- eta-Cu2In in P63/mmc: optB86b-vdW density of states within about 0.2 eV of the Fermi level 0.195 states/eV per atom
- Ti3WSi8 in Amm2, uniaxial strain ε = -1% along [100]: PET-OMAD-S (machine-learned potential) energy relative to the unstrained cell 0.750 meV/atom, uniaxial stress, positive in tension -1.751 GPa
- Zr2SnPtSe8, sheet: PW91 calculated smallest direct gap 0.410 eV
- CsAgF2 in P4/mmm: PBE+D3 (remark: without LO-TO splitting) top optical phonon 268 cm-1
- Co2AgCu in R3m: SevenNet-0 (machine-learned potential) energy of formation 0.18 eV/atom
- Ti4Ir7Co in C2/m: BLYP (remark: doubtful: it includes the strain energy of another functional's geometry) energy of formation -0.38 eV/atom
- Sn3PbS2Se2, sheet: PBE0@PBE calculated band gap 2.27 eV
- LiInO2 in P4/mmm, at 5 GPa: vdW-DF2 volume 11.1 Å³/atom
- ordered Ba0.5Ca0.5HfO3 in Pmm2: PBE volume 14.4 Å³/atom
- Ga2TeSe in P3m1: MACE-MPA-0+D3(BJ) (machine-learned potential) energy of formation -0.44 eV/atom
- GaAlB2N4 in Cm, -1% biaxial strain in the (100) plane: HSE06@PBE calculated smallest direct gap 5.492 eV
- Li3In in Fm-3m, lattice parameters set to Li3Hg values: PBEsol (remark: doubtful) mean distance to the nearest neighbour 2.791 Å, mean distance from the In site to its 8 nearest neighbours 2.791 Å
- Nb2TeC in Imm2: PBEsol density 8.406 g/cm³, mean distance to the nearest neighbour 2.418 Å, lattice constant a 3.186 Å, lattice constant b 3.311 Å, lattice constant c 12.19 Å, mean distance from the Te site to its 6 nearest neighbours 2.779 Å
- SnGe3O8 in C2/m, -1% biaxial strain in the (001) plane: SevenNet-0 (machine-learned potential) energy relative to the unstrained cell 2.033 meV/atom, mean in-plane stress, positive in tension -3.113 GPa
- ScFeGe in P-62m: PBEsol energy of formation -0.61 eV/atom
- NaLuBiI in P4/mmm: r2SCAN+rVV10 (remark: doubtful: the gap is so narrow that the bands may be inverted) mean electron mass 0.05 m_e